Computed values

r2SCAN+rVV10 run on GaN(10-10):F,H (one F per top Ga, one H per top N) + 1.0 HF nm⁻², 0.99 nm² slab cell (remark: from a provisional projection) finished: ICOHP(F-H), mean for added F bonded to 1 H = -9.23 eV, mean F-H bond order (ICOBI) for added F bonded to 1 H = 0.65
r2SCAN+rVV10 run on diamond(111), with one H on each top C atom, after adsorbing 6.8 HF per nm², 0.88 nm² slab cell (remark: a rebuilt layer, which a real surface needn't reach; from a provisional projection) finished: ICOHP(F-H), mean for added F bonded to 1 H = -8.93 eV, mean F-H bond order (ICOBI) for added F bonded to 1 H = 0.61